DFT results

InAs (F-43m), strained along the (110) plane normal, no lateral cell relaxation; r²SCAN (remark: not checked against measurements); ideal strength in uniaxial strain (first peak of the true stress): 11.3 GPa; engineering tensile strain at the peak stress: 24 %; ratio of the ideal strength to the longitudinal modulus: 0.111